[SevenNet-l3i5 (machine-learned potential)] tetragonal Fe2Pd5Pt (I4/mmm): bulk modulus = 192 GPa